ZnCPN in Fdd2, No. 43 by r2SCAN (remark: doubtful: the cell and its end members may not have kept one structure) -> enthalpy of mixing ΔH_mix from the I-42d end members ZnCN2 and ZnCP2 16.36 meV atom⁻¹